Formula & System & Theory & Remark & Result \\
\hline
fluorinated β-Ga$_{2}$O$_{3}$(010) with 11.6×10¹⁴ F/cm² & ligand transfer F* + AlCl(CH3)2 → Cl* + AlF(CH3)2, which hands Cl to a top Ga atom (originally bonded to 3 F and 2 O), 1.37 nm^2 surface supercell & ωB97M-V//r2SCAN+rVV10 & r2SCAN+rVV10 missed its lab check on barriers; a higher saddle may lie on the way; a lower path may exist; the surface is metastable, as it has a lower form & intrinsic activation energy (relative to the adsorbed reactant) 0.36 eV; energy of the transition state relative to the isolated reactants -1.96 eV; reverse activation energy from the adsorbed products 0.27 eV \\
OH-terminated α-cristobalite SiO$_{2}$(101) with 4.9 OH nm⁻² as single silanols & reaction O-SiCl3* + H2O2 → O-SiCl2(OOH)* + HCl (co-reactant's ligand exchange; following O-H* + SiCl4 → O-SiCl3* + HCl; the grafted Si is bonded to one O of the surface), slab area 1.63 nm² per cell & r2SCAN+rVV10 & this method missed its lab check on barriers & E$_{a}$ (from the adsorbed state) 0.86 eV; ΔE‡ relative to separated reactants 0.15 eV; reverse activation energy relative to the adsorbed products 0.72 eV \\
hydrogen-passivated Si(100)-2×1 surface with one hydrogen atom on each dimer atom & etch step (*Si)2(*SiH)SiH + HCl(g) → (*Si)(*SiH)SiHCl + *SiH (HCl breaking the Si-Si back bond; doped with P; P in place of a subsurface Si, two bonds from the site), supercell cross-section 1.18 nm² & rev-vdW-DF2//r2SCAN+rVV10 & r2SCAN+rVV10 missed its lab check on barriers; a state is metallic, and so sensitive to the k-mesh; for very heavy doping, and the dopant's effect is uncertain by about 0.1 eV; other bonds change too & energy barrier from the adsorbed reactants to the transition state 1.21 eV; E(TS) − E(separated reactants) 1.01 eV; E$_{a}$,rev (from an intermediate) 0.80 eV; overall activation energy (maximum energy increase from any state to any subsequent state) 1.21 eV \\
β-Si$_{3}$N$_{4}$(0001) functionalized with 6.0 NH$_{2}$ and 6.0 NH per square nanometer & reaction N-H* + N-ZnEt* → (N)2Zn* + C2H6 (later ligand exchange; following N-H* + ZnEt2 → N-ZnEt* + C2H6; the grafted Zn is bonded to one N and one NH2 of the surface), slab area 1.50 nm² per cell & RPBE//r2SCAN+rVV10 & r2SCAN+rVV10 missed its lab check on barriers; a lower path may exist; may be largely strain & energy barrier 1.57 eV; reverse activation energy relative to the adsorbed products 1.39 eV \\